{"formula": "CoSi2(311) surface", "sg": "Fm-3m, no. 225", "case": "outer planes as cut: Co/Si/Si/Co at depths of 0.0/0.4/1.2/1.6 Å", "xc": "RPBE//rev-vdW-DF2", "remark": "not checked against measurements", "surface energy (at mid-range chemical potentials) [J/m²]": 2.12}
{"formula": "bixbyite In2O3", "case": "Ag_{In} center, substitutional on Wyckoff letter d (multiplicity 24), surrounded by 6 oxygen atoms averaging 2.19 Å away", "xc": "DD-RSH-CAM", "distance from the Ag atom to its nearest neighbour, O (charge -1) [Å]": 2.12, "displacement of the Ag atom from the lattice site (charge -1) [Å]": 0.13}
{"formula": "amorphous Ni50Zr50", "xc": "r2SCAN meta-GGA", "remark": "not checked against measurements; a learned potential made the glass", "density [g/cm³]": 7.52, "rough bulk modulus [GPa]": 140}
{"formula": "bare Mo(110) surface", "case": "MoCl5 adsorbed on a full inhibitor layer of butanethiol (bound by BuSH → C4H9S* + ½ H2; 5.9 per nm²), A = 1.54 nm² per cell", "xc": "r2SCAN+rVV10", "remark": "it binds more strongly between the inhibitors; the adsorbed precursor is ionized, so this holds only at about one per cell", "shortest distance from the molecule's Mo to an inhibitor's H [Å]": 2.75, "height of the precursor's Mo above the undisturbed layer's top heavy atom [Å]": 2.9, "net Bader charge of the adsorbed molecule [e]": -0.74}
{"formula": "initially bare Ru(0001), after adsorbing 4.0 Cl per nm²", "case": "reaction Cl(g) → Cl(surface), 0.76 nm² cell", "xc": "rev-vdW-DF2//r2SCAN+rVV10", "remark": "r2SCAN+rVV10 missed its lab check", "mean reaction energy (from zero up to this coverage) [eV]": -3.97}
{"formula": "gas-phase dissociative electron attachment e⁻ + SnMe2(vinyl) → SnMe(vinyl) + CH3⁻", "xc": "ωB97M-V//ωB97X-D3(BJ)", "remark": "not checked against measurements", "thermochemical threshold energy at 0 K [eV]": 1.54}
{"formula": "(0001) surface of β-Si3N4 with NH2 and NH coverages of 6.0 and 6.0 nm⁻²", "case": "surface N atom (bonded to 2 Si, and to Zr of the adsorbate; 1.4 Å below the adsorbate-free surface's top heavy atom) beside the adsorbed product of the step N-ZrCl3* + NH3 → N-ZrCl2(NH2)* + HCl (earlier: ZrCl4 binds at N-H and loses Cl as HCl), 0.67 nm⁻² coverage", "xc": "r2SCAN ΔSCF on r2SCAN+rVV10 geometries", "remark": "its lab check passed, but had no case like this; the product may have lower forms", "core-level N 1s binding energy (from the vacuum level of the adsorbate-free surface, calibrated to one measured line) [eV]": 399.68, "core-level N 1s binding-energy shift (relative to the substrate's own line) [eV]": -0.74, "initial-state part of the N 1s shift (relative to the substrate's own line) [eV]": -0.53, "final-state (screening) part of the N 1s shift (relative to the substrate's own line) [eV]": -0.21}
{"formula": "unsupported (-101) nanosheet comprising 8 cationic layers of m-ZrO2 (P21/c)", "case": "35 Å² surface cell, 1 H2O added to each of the top and bottom faces", "xc": "LDA on r2SCAN+rVV10 geometries", "remark": "not checked against measurements; sensitive to the arrangement of H", "magnitude of the difference between its faces' vacuum levels [eV]": 0.00}
{"formula": "the gas-phase dissociation GaMe2(NiPr2) → GaMe(NiPr2) + CH3", "xc": "PBE0-D3(BJ)//ωB97X-D3(BJ)", "remark": "not checked against measurements", "bond dissociation energy at 0 K [eV]": 3.17}
{"formula": "amorphous Si2N2O (1.7 NH2/nm², 3.4 OH/nm², 3.4 NH/nm²)", "case": "reaction N-H* + GeH4 → N-GeH3* + H2, A = 1.18 nm² per cell", "xc": "HSE06-D3(BJ)//r2SCAN+rVV10", "remark": "r2SCAN+rVV10 missed its lab check on barriers; its edge-sharing tetrahedra may be unusually reactive; one patch of a glass that a learned potential made; the slab has a lower form", "activation barrier (from the adsorbed state) [eV]": 1.84, "transition-state energy (relative to the separated reactants) [eV]": 1.49}
{"formula": "Au", "sg": "Fm-3m", "case": "Re on Au's site at the coherent twin boundary on (111)", "xc": "r2SCAN meta-GGA", "remark": "this method missed its lab check", "change in the fault energy per 1% of sites (estimated for a dilute random solution) [mJ/m²]": 3.0}
{"formula": "bare monoclinic HfO2(-111)", "case": "band of the C-H stretch of CH3 bonded to N (the highest in wavenumber of 3 such; one mode per cell) at the reacting site after the step SiMe3(NMe2) → SiMe3* + NMe2*, 1.3 nm² cell", "xc": "r2SCAN+rVV10", "remark": "the product may have lower forms", "mean length of the stretching bonds [Å]": 1.086, "Cartesian force constant between the bond's two atoms (along the bond) [eV/Å²]": 31.3}
{"formula": "Al2O3/SiO2 on a (001)-oriented silicon substrate", "case": "Si atom (bonded to 3 Si at 2.33 to 2.38 Å; 0.0 Å from the defect's centre; 0.7 Å into the Si from the Si/SiO2 interface at the channel's lower face) at a Si dangling bond (backed by three Si) (charge 0; spin moment 1 μB; 0.7 Å into the Si from the Si/SiO2 interface at the channel's lower face) in a stack", "xc": "HSE06 hybrid DFT", "remark": "one small model of the interface", "intrinsic-atomic-orbital (IAO) charge of Si (ground state) [e]": -0.04}
{"formula": "O in place of N at the 180° domain wall on (10-10) in wurtzite AlN", "case": "the zigzag inversion boundary IDB*, at +2% biaxial strain across the polar axis, charge +1, one defect per 93 Å² of wall", "xc": "LDA on r2SCAN+rVV10 geometries", "remark": "not checked against measurements; uncorrected for its images' field, which can attract the wall", "binding energy to the wall (positive if they attract) [eV]": 0.114, "size of its energy difference between the two domains [eV]": 0.000}
{"formula": "zinc-blende SiC", "case": "Ge_{Si} center, uncharged", "xc": "r2SCAN + T-matrix and Boltzmann transport", "remark": "this method missed its lab check; may not be converged in the phonon mesh", "lattice thermal conductivity at 300 K (1e17 defects/cm³) [W/(m K)]": 504, "lattice thermal conductivity at 300 K (1e18 defects/cm³) [W/(m K)]": 493, "lattice thermal conductivity at 300 K (1e19 defects/cm³) [W/(m K)]": 424, "lattice thermal conductivity at 300 K (1e20 defects/cm³) [W/(m K)]": 264, "lattice thermal conductivity at 300 K (1e21 defects/cm³) [W/(m K)]": 120}
{"formula": "fluorinated rutile TiO2(110), with 5.2 terminal F and 5.2 bridging F per nm²", "case": "etch step *TiF2 + HCl(g) → *TiF2-Cl + H (on 1 O) (HCl splitting its H-Cl bond), at a site where one Ti atom starts bonded to O at 1.86, O at 1.90, O at 1.90, O at 2.02, F at 1.97, F at 1.97 Å, 1.15 nm² cell", "xc": "r2SCAN+rVV10", "remark": "sensitive to the slab's thickness; the surface is metastable, as it has a lower form", "Ti-Cl distance at the transition state (a bond that the reaction forms) [Å]": 2.64, "Cl-H distance at the transition state (a bond that the reaction breaks) [Å]": 1.62, "lower bound on the transition state's imaginary frequency [cm-1]": 363}